Calculated properties

GFN1-xTB (tight binding) gives B6As5Sb (Cm) (+2% biaxial strain in the (001) plane) a hole effective mass m_h* harmonically averaged over directions of 0.202 m_e, an energy difference ΔE with respect to the unstrained lattice of 10.31 meV atom⁻¹ and a mean in-plane normal stress in the tension-positive convention of 5.877 GPa.

DFT (LDA) gives C12H12S4 (P21/c) (at 6 GPa) a hole effective mass m_h* harmonically averaged over directions of 0.490 m_e.

r²SCAN+D3(BJ) gives KSbBr4 (C2/m) a hole effective mass m_h* harmonically averaged over directions of 0.948 m_e, an isotropic shear modulus μ (Hill approximation) of 7.52 GPa, a Young's modulus (Voigt–Reuss–Hill average) of 19.04 GPa and a ν_H of 0.267.

MS0 gives Tl2PdF3Br (Amm2) (+6.75% shear strain between [001] and [100]) (remark: doubtful) a hole effective mass m_h* harmonically averaged over directions of 2.222 m_e.

r²SCAN+D3(BJ) gives C10H24Cu2N4O8 (P-1) (at 4 GPa) (remark: not the ground state; doubtful: two programs disagree under rVV10) a hole effective mass m_h* harmonically averaged over directions of 2.503 m_e and a maximum local spin moment of 0.642 Bohr magnetons.

DFT (PBEsol) predicts that TiRuAl2 (F-43m) (+2.25% biaxial strain in the (111) plane) (remark: doubtful: the gap is so narrow that the bands may be inverted) has a hole effective mass m_h* harmonically averaged over directions of 0.678 m_e.

hybrid DFT (HSE06) predicts that WMoO6 (R3m) (-0.5% biaxial strain in the (0001) plane) (remark: doubtful) has a hole effective mass m_h* harmonically averaged over directions of 1.598 m_e.

DFT (r2SCAN) predicts that HfAsO4F (C2/m) (remark: doubtful) has a hole effective mass m_h* harmonically averaged over directions of 4.032 m_e.